formula & case & functional & remark & result \\
\hline
Mo(110) surface with a 1/2 ML (2×1) oxygen overlayer in threefold sites & Si atom (in H6NSi3; bonded to 2 H and N, and to O of the surface; one of 2 alike) of reacted trisilylamine (split into H6NSi3 (on Mo and O) and 3 × H (on Mo)), adsorbate coverage of 0.89 per nm² & RPBE ΔSCF on r²SCAN+rVV10 geometries & not checked against measurements; other products may be lower & shift in Si 2p3/2 binding energy from that of Si bonded to 3 H and N in SiH$_3$(NSi$_2$H$_6$) vapor, after adding the surface's pre-adsorption work function -0.58 eV \\
adsorbate-free Ru (0001) facet & Si atom (bonded to 2 N and 2 C) of intact adsorbed SiMe2(NMe2)2, adsorbate coverage of 0.99 per nm² & r²SCAN ΔSCF on r²SCAN+rVV10 geometries & not checked against measurements; the hole is probably overscreened in this small cell & core-level Si 2p3/2 binding-energy shift (relative to Si bonded to 2 N and 2 C in gaseous SiMe2(NMe2)2, after adding the adsorbate-free surface's work function) 1.07 eV; final-state (screening) part of the Si 2p3/2 shift (relative to Si bonded to 2 N and 2 C in gaseous SiMe2(NMe2)2, after adding the adsorbate-free surface's work function) -1.92 eV \\